SrTiO3 in the perovskite structure with 1 La and 1 Al substituting for Sr and Ti, respectively, per 4 f.u., coherent epitaxial (001) film on SrMoO3, most stable of the arrangements tested, P1 structure | GGA-PBEsol (remark: not checked against measurements; for one orientation of the dopants) | lowest zone-center optical phonon (20-atom cell, no LO-TO splitting) 43 cm-1 | highest zone-center optical phonon (20-atom cell, no LO-TO splitting) 800 cm-1
BaSnO3 with the perovskite structure, (001) film at +2% biaxial strain, space group Fmmm | GGA-PBEsol (remark: not checked against measurements; its symmetry isn't settled; a negative frequency is imaginary) | lowest zone-center optical phonon (20-atom cell, no LO-TO splitting) -14 cm-1 | highest zone-center optical phonon (20-atom cell, no LO-TO splitting) 702 cm-1
Ga-doped rutile TiO2 (3 Ga on Ti sites and 1 on interstitial sites per 12 f.u.), most stable configuration found, fully relaxed cell, P1 symmetry | GGA-PBEsol (remark: not checked against measurements; the rutile cell can't hold a distortion that may lower it) | lowest zone-center optical phonon (37-atom cell, no LO-TO splitting) 71 cm-1 | highest zone-center optical phonon (37-atom cell, no LO-TO splitting) 792 cm-1
8-formula-unit anatase TiO2 cell containing 1 W_Ti and 2 N_O, energetically most favorable arrangement found, stress-free monoclinic cell (Cm) | GGA-PBEsol (remark: not checked against measurements) | lowest zone-center optical phonon (24-atom cell, no LO-TO splitting) 63 cm-1 | highest zone-center optical phonon (24-atom cell, no LO-TO splitting) 1020 cm-1
perovskite SrTiO3 with 1 Ba for Sr in 4 formula units, (001) film clamped to the lattice of SrVO3, space group Cmm2 | GGA-PBEsol (remark: not checked against measurements; for one orientation of the dopants) | lowest zone-center optical phonon (20-atom cell, no LO-TO splitting) 71 cm-1 | highest zone-center optical phonon (20-atom cell, no LO-TO splitting) 844 cm-1
TiO2:Hf (rutile, 1 Hf_Ti in 8 f.u.), (110) film clamped to the lattice of IrO2, space group Imm2 | GGA-PBEsol (remark: not checked against measurements; functionals give different space groups; for one orientation of the dopants) | lowest zone-center optical phonon (24-atom cell, no LO-TO splitting) 22 cm-1 | highest zone-center optical phonon (24-atom cell, no LO-TO splitting) 872 cm-1
rutile-phase TiO2, (110) film strained 25% of the way to the lattice of RhO2, space group Ima2 | GGA-PBEsol (remark: not checked against measurements; its symmetry isn't settled; a negative frequency is imaginary) | lowest zone-center optical phonon (24-atom cell, no LO-TO splitting) -14 cm-1 | highest zone-center optical phonon (24-atom cell, no LO-TO splitting) 796 cm-1
SrTiO3 with the perovskite structure, (001) film at +1% biaxial strain, space group Ima2 | GGA-PBEsol (remark: not checked against measurements) | lowest zone-center optical phonon (20-atom cell, no LO-TO splitting) 32 cm-1 | highest zone-center optical phonon (20-atom cell, no LO-TO splitting) 814 cm-1